When SbInS3 [R3c] is calculated with HSE12s, the calculated electronic band gap is 1.77 eV.